r2SCAN+rVV10 gives TlFrI2Br2 (C2/c, #15) a density of 5.08 g/cm³ and an energy above competing phases of 68 meV/atom. r2SCAN+rVV10 gives Cu4KBr5 (I-4, #82) a density of 4.54 g/cm³, an energy above competing phases of 90 meV/atom and a cohesive energy of 3.08 eV/atom. r2SCAN+rVV10 gives MgAl2S4 (magnesium thioaluminate) (Pmn21, #31) a density of 2.26 g/cm³, an energy above competing phases of 34 meV/atom and a cohesive energy of 4.47 eV/atom. r²SCAN gives Li2Mn(SO4)F2 (P-1) a density of 3.18 g/cm³, an energy above competing phases of 17 meV/atom and a cohesive energy of 4.53 eV/atom. GGA-PBE predicts that Fe3TiN (P4/mmm, #123) has a density of 6.80 g/cm³, an energy above competing phases of 127 meV/atom, a cohesive energy of 5.62 eV/atom and a states at Fermi level of 0.65 per eV per atom. As measured, LiInS2 (Pna21) has a density of 3.52 g/cm³ (single crystal, as-grown, yellowish). r²SCAN predicts that LiInS2 (lithium indium sulfide) (R-3m, #166) has a density of 4.10 g/cm³, an energy above competing phases of 39 meV/atom and a cohesive energy of 3.57 eV/atom. r2SCAN+rVV10 gives Pt2CoFe (Imm2, #44) a density of 15.54 g/cm³, an energy above competing phases of 19 meV/atom, a cohesive energy of 5.81 eV/atom and a states at Fermi level of 0.47 per eV per atom. r²SCAN predicts that MgSrK3SbO6 (C2, #5) has a density of 4.18 g/cm³, an energy above competing phases of 39 meV/atom and a cohesive energy of 4.25 eV/atom. GGA-PBE predicts that NiAs-type IrTe has a density of 12.82 g/cm³, an energy above competing phases of 311 meV/atom, a cohesive energy of 4.77 eV/atom and a states at Fermi level of 0.54 per eV per atom. r²SCAN gives CuLa2TlO6 (R-3, #148) a density of 7.95 g/cm³ and a cohesive energy of 5.25 eV/atom. r²SCAN gives CoBaH7 (Imm2, #44) a density of 3.57 g/cm³, an energy above competing phases of 51 meV/atom and a cohesive energy of 2.83 eV/atom. HSE predicts that SrN2 (I4/mmm) (no spin) has a density of 4.22 g/cm³. GGA-PBE gives LaGeTe (I4/mmm, #139) a density of 6.55 g/cm³, an energy above competing phases of 163 meV/atom, a cohesive energy of 4.42 eV/atom and a states at Fermi level of 0.69 per eV per atom. In experiments on ZnAl2Te4 (I-4), the density is 4.95 g/cm³ (defect chalcopyrite (uncertain)). r2SCAN+rVV10 gives defect chalcopyrite zinc aluminum telluride a density of 4.91 g/cm³, an energy above competing phases of -24 meV/atom and a cohesive energy of 3.29 eV/atom. r²SCAN predicts that VTaGeC (P-6m2, #187) has a density of 10.11 g/cm³, an energy above competing phases of 30 meV/atom, a cohesive energy of 6.54 eV/atom and a states at Fermi level of 0.39 per eV per atom. In the lab, CrI3 (hexagonal) shows a density of 5.32 g/cm³. In the lab, CrI3 (phase not stated) shows a cohesive energy of 2.39 eV per atom (heats of formation). r2SCAN+rVV10 predicts that CrI3 (R-3) has a density of 5.27 g/cm³, an energy above competing phases of -200 meV/atom and a cohesive energy of 2.67 eV/atom. r²SCAN gives ScB3C3 (Pm-3n) a density of 3.60 g/cm³, a cohesive energy of 6.46 eV/atom and a states at Fermi level of 0.278 per eV per atom. r²SCAN predicts that BaCuS2 (P21/c) has a density of 4.85 g/cm³ and a cohesive energy of 4.21 eV/atom. r2SCAN+U predicts that RhCoF6 (P-1, #2) has a density of 4.69 g/cm³ and an energy above competing phases of -1 meV/atom. r²SCAN predicts that Th(PO4)F (P21/c) has a density of 6.24 g/cm³ and a cohesive energy of 6.48 eV/atom. GGA-PBE gives Ag3O4 (trisilver tetroxide) (Fm-3m, #225) a density of 5.43 g/cm³, an energy above competing phases of 148 meV/atom, a cohesive energy of 2.80 eV/atom and a states at Fermi level of 0.74 per eV per atom. r²SCAN predicts that RuCuLa2O6 (P-1, #2) has a density of 7.16 g/cm³, an energy above competing phases of 37 meV/atom and a cohesive energy of 5.89 eV/atom. r2SCAN+U+rVV10 predicts that TlMoCl4 (Cmcm) has a density of 4.39 g/cm³ and an energy above competing phases of 88 meV/atom. When Ru (P63/mmc) is measured, the density is 12.45 g/cm³ (wrought metal) and the cohesive energy is 640 kJ/mol (standard atomisation enthalpy). r²SCAN gives hcp ruthenium metal a density of 12.44 g/cm³, an energy above competing phases of 1 meV/atom, a cohesive energy of 6.30 eV/atom and a states at Fermi level of 0.77 per eV per atom.